{"formula": "bare Cu(111) surface", "case": "surface Cu atom (bonded to H and 9 Cu, and to Si of the adsorbate; level with the adsorbate-free surface's top heavy atom; one of 3 alike) beside intact adsorbed Si3H8, coverage 1.14 × 10¹⁴ cm⁻²", "xc": "r²SCAN ΔSCF on r²SCAN+rVV10 geometries", "remark": "its lab check passed, but had no case like this; partly dissociated, with a bond stretched by over 18%", "Fermi-referenced Cu 2p3/2 XPS binding energy calibrated to a single measured peak [eV]": 933.24, "Cu 2p3/2 relative binding energy (substrate line set to zero) [eV]": 0.43, "Cu 2p3/2 CLS in the initial-state approximation, relative to the substrate peak [eV]": 0.61, "screening component of the substrate-referenced copper 2p3/2 binding-energy shift [eV]": -0.18}